Simulation summary

We ran DFT (r2SCAN) on a Ga atom (with a share of the trapped electrons; neighbours O at 1.88, 1.99, 2.09 and 2.11 Å; nearest metal Zn at 2.41 Å; 4.67 Å from the defect) at interstitial H (charge -1; as a hydroxyl; nearest metals Zn at 2.5 Å, Zn at 2.6 Å, In at 2.6 Å, In at 2.8 Å and Ga at 2.9 Å) in amorphous InGaZnO4 (remark: not checked against measurements; a learned potential made the glass; metals trap two of the electrons, and in HSE06 such forms are almost never as stable as charge +1; includes a lasting rearrangement of the glass; without the cell's charged background, about 0.2 eV higher per unit of positive charge; with the core hole its sign may differ) and found that its initial-state Ga 1s binding-energy shift (relative to its element's mean in the defect-free film) is -0.12 eV and its initial-state Ga 1s binding-energy shift (relative to the same atom without the defect) is -0.01 eV.
When the reaction Si-N + H2O → Si-OH + H-N of one molecule with one Si-N bond in a-Si$_{2}$N$_{2}$O (pre-reaction complex at one 1.79 Å bond chosen for its low TS energy, attacked Si coordinated by 4 N, leaving N by 3 Si at 93° and 156° to that bond) is calculated with r²SCAN+rVV10 (remark: a learned potential made the glass), the distance from the attacked Si to the leaving N is 1.79 Å, the distance from the attacked Si to the molecule's O is 3.30 Å, the distance from the molecule's O to the transferred H is 0.97 Å and the distance from the leaving N to the transferred H is 3.57 Å.
We ran RPBE//r²SCAN+rVV10 on the reaction O-Zr(NMe2)3* + H → O-Zr(NMe2)2(NMeCH2)* + H2 (hydrogen abstraction by a radical; following O-H* + Zr(NMe2)4 → O-Zr(NMe2)3* + HNMe2; the grafted Zr is bonded to one O and one OH of the surface) on hydroxylated (101) surface of α-cristobalite SiO$_{2}$, 4.9 OH nm⁻², all single silanols (1.63 nm² slab cell) (remark: not checked against measurements; no saddle was found) and found that its overall barrier (largest rise from any state to a later one, desorption included) is 0.05 eV.
When the etch step *HfF5 + *O + HF(g) + HF(g) → *HfF5-F + *O-H + HF(g) (HF splitting its H-F bond over HfF5 and O, with a second HF as the proton's relay) on F-covered monoclinic HfO$_{2}$($\bar{1}$11), 18.3 F atoms/nm² (lateral cell area of 1.31 nm²) is calculated with HSE06-D3(BJ)//r²SCAN+rVV10 (remark: not checked against measurements; other bonds change too; the barrier may be largely the molecule's release from another site; the surface is metastable, as it has a lower form), the activation barrier (from the adsorbed state) is 1.38 eV, the transition-state energy (relative to the separated reactants) is -0.01 eV and the overall barrier (largest rise from any state to a later one, desorption included) is 1.66 eV.
When the transition state for the gas-phase reaction of Si(CH$_{3}$)$_{3}$(OCH$_{3}$) with SiF(OH)(OSiH$_{3}$)$_{2}$ to give Si(CH$_{3}$)$_{3}$(OSiF(OSiH$_{3}$)$_{2}$) and CH$_{3}$OH (singlet path; second reactant: a molecular model of a silanol beside a fluoride; surface modeled: silica) is calculated with ωB97X-D3(BJ), the magnitude of the imaginary frequency is 213 cm-1 and the total Hirshfeld charge on the first reactant's atoms is 0.21 e.
When atomic F adsorbed on bare TiN(100) (coverage 0.86 per nm²) is calculated with RPA@PBEsol//r²SCAN+rVV10 (remark: not checked against measurements), the adsorption energy (negative if bound) is -4.77 eV.
When a W interstitial defect in diamond cubic Si (Fd$\bar{3}$m, #227) (dopant-favourable growth limit, μ_W − μ_W(elemental) = -0.93 eV) is calculated with r²SCAN with HSE06 band edges (remark: a lower state may be missing; not checked against measurements), the formation energy with Fermi level at valence band top (charge +2) is 3.79 eV, the formation energy with Fermi level at valence band top (charge +1) is 3.82 eV, the formation energy with Fermi level at valence band top (charge 0) is 4.24 eV, the formation energy with Fermi level at valence band top (charge -1) is 5.43 eV and the formation energy with Fermi level in mid gap is 4.24 eV.
When cyclo[C(CH(CH2)(CH3))CHCC(CH3)(O)CHCH] adsorbed on Ru(10-15) is calculated with rev-vdW-DF2, the net Bader charge on the adsorbate is -1.29 e, the work function change on adsorption (one adsorbate per 1.69 nm²) is -0.48 eV and the highest harmonic wavenumber of the adsorbate is 3018 cm-1.
When the gas-phase dissociative electron attachment e⁻ + Ni(MeCp)F → NiF + MeCp⁻ is calculated with r²SCAN-D4//ωB97X-D3(BJ) (remark: not checked against measurements; an electronic state is unsure), the thermochemical threshold energy at 0 K is 2.33 eV.
When a surface Si atom (bonded to 3 Co and 2 Si, and to In of the adsorbate; level with the adsorbate-free surface's top heavy atom; one of 2 alike) beside reacted InCl3 (split into Cl2In (on Co and Si) and Cl (on Co and Si)) on adsorbate-free (111) surface of CoSi$_{2}$ with Si/Co/Si as its top three atomic layers (areal coverage of 0.91 per square nanometer) is calculated with PBEsol ΔSCF on r²SCAN+rVV10 geometries (remark: its lab check passed, but had no case like this; other products may be lower), the core-level Si 2p3/2 binding energy (from the Fermi level, calibrated to one measured line) is 99.05 eV and the core-level Si 2p3/2 binding-energy shift (relative to the substrate's own line) is -0.53 eV.
When reacted AlEt3 (split into C4H10Al (on Ir and O) and C2H5 (on O)) on Ir(111)-(2×2) with 0.25 ML of O in fcc sites (areal coverage of 0.98 per square nanometer) is calculated with r²SCAN on r²SCAN+rVV10 geometries (remark: other products may be lower), the work function with the adsorbate is 4.59 eV.
When Zn-Si co-doped wurtzite AlN with 8.33% Zn and 8.33% Si on the cation sites ((0001) film, +1% biaxial strain, one Al$_{40}$Zn$_{4}$Si$_{4}$N$_{48}$ SQS) is calculated with DFT (LDA) (remark: not checked against measurements), the static permittivity perpendicular to c (at fixed strain) is 8.63 and the static permittivity along c (at fixed strain) is 10.17.